First-principles data

BaAg2Te2 (P-3m1) by WC -> orientationally averaged effective hole mass (harmonic average) 0.189 m0